Simulation summary

r²SCAN run on Ca2BeSi2O7 (space group P-421m) finished: largest longitudinal piezoelectric stress coefficient = 0.43 C/m², largest longitudinal piezoelectric strain coefficient = 4.1 pC/N, largest longitudinal piezoelectric voltage coefficient = 53.7 mV m/N, largest piezoelectric shear coefficient = 10.0 pC/N, hydrostatic piezoelectric coefficient = 0.0 pC/N, largest coupling of a longitudinal thickness vibration = 1.2 %